DFT results

harmonic transition-state theory on RPBE//rev-vdW-DF2 run on reaction Ru(cymene)(tmm)* → Ru(cymene)* + tmm* on Ru(0001) precovered with 3.8 NH per nm², 1.59 nm² cell, cymene: p-cymene, tmm: trimethylenemethane (remark: the path may rise further; only an estimate, as no saddle converged; may be too fast, as any rise to the separated fragments isn't counted) finished: log10 of the reactive sticking coefficient at 300 °C, neglecting site blocking by the layer = -30.3
harmonic transition-state theory on optB88-vdW//rev-vdW-DF2 run on chd* → cyclo[CH2CHCHCHCHCH]* + H* on Mo(110) with 1.8 CH2CHCHCH2 nm⁻² preadsorbed, 1.12 nm² cell, chd: 1,3-cyclohexadiene (remark: the same calculation in rev-vdW-DF2 missed its lab check on clean surfaces' barriers; the layer has a lower arrangement that the search missed; any barrier to entering the layer is left out; may be too fast, as any rise to the separated fragments isn't counted) finished: log10 of the reactive sticking coefficient at 300 °C, neglecting site blocking by the layer = 0.0
harmonic transition-state theory on r2SCAN+rVV10//rev-vdW-DF2 run on elementary step *(CH3)3CNH2 → *CH3C(CH2)(CH3)NH2 + *H on Rh(111) in the presence of 1.9 adsorbed MeCp per nm², cell cross-section 1.57 nm^2 (remark: the same calculation in rev-vdW-DF2 missed its lab check on clean surfaces' barriers; any barrier to entering the layer is left out; the slab's lower magnetic state isn't used; may be too fast, as any rise to the separated fragments isn't counted) finished: log10 of the reactive sticking coefficient at 300 °C, neglecting site blocking by the layer = 0.0
harmonic transition-state theory on optB88-vdW//rev-vdW-DF2 run on IrCl(CO)3* dissociation into IrCl(CO)2* and CO* on Si-precovered Ir(111) (7.8 Si/nm²), cell cross-section 1.03 nm^2 (remark: the same calculation in rev-vdW-DF2 missed its lab check on clean surfaces' barriers; the barrier may be far too high, as the path may not begin at the reactant's lowest pose; only an estimate, as no saddle converged; may be too fast, as any rise to the separated fragments isn't counted) finished: log10 of the probability of reaction per surface impingement from the gas at 300 °C = 0.0
harmonic transition-state theory on optB88-vdW//rev-vdW-DF2 run on H loss from Si2H6* to give SiH3SiH2* and H* on the Si-terminated (112) facet of tetragonal-phase MoSi2 already carrying 4.8 Cl adatoms per nm², cell cross-section 1.24 nm^2 (remark: the same calculation in rev-vdW-DF2 missed its lab check on clean surfaces' barriers; the surface itself rearranges; the layer rearranges into a higher form than its reference, and a lower one may exist; any barrier to entering the layer is left out; only an estimate, as no saddle converged) finished: log10 of the reactive sticking coefficient at 300 °C, neglecting site blocking by the layer = -4.7